DFT results

RhScAl2S6 (rhodium scandium aluminum sulfide) in R-3, No. 148 was studied in HSE06, where its enthalpy of mixing ΔH_mix from the R-3 end members RhAl3S6 and RhSc3S6 equals 23.09 meV atom⁻¹.